Simulation summary

At the r²SCAN level, EuYN2 (space group P4/nmm) shows a shear modulus of 89 GPa and a Young's modulus of 222 GPa.

At the r²SCAN level, KLiF2 (space group C2/c) shows a net moment of 0.00 μB per atom.

At the r2SCAN+U level, Na₃UF₇ (sodium uranium fluoride) (space group P4₁) shows a volume of 15.1 Å³ per atom.

According to r2SCAN+rVV10, NaHg₂O₂Br (space group C2/c) has a bulk modulus of 40 GPa.

At the r²SCAN level, U₃ON₂ (space group C2/m) shows a density of 14.32 g/cm³, an energy above competing phases of 33 meV/atom, a cohesive energy of 6.70 eV/atom and a states at Fermi level of 0.71 per eV per atom.

According to a learned potential, which relaxed it where DFT didn't, Al₂Se₃ (aluminum selenide) (space group Pnma) has a volume, as a learned potential alone relaxes it of 24.69 Å³ per atom, a formation energy, as a learned potential alone relaxes it of -1.015 eV per atom and an energy above rivals, as a learned potential alone relaxes it of 47 meV per atom.

According to r²SCAN, BaPbTiO₄ (barium lead titanium oxide) (space group P2₁) has a volume of 18.2 Å³ per atom.

At the r²SCAN level, Ti₂WN₃ (titanium tungsten nitride) (space group P6̄2m) shows a shear modulus of 206 GPa and a Young's modulus of 508 GPa.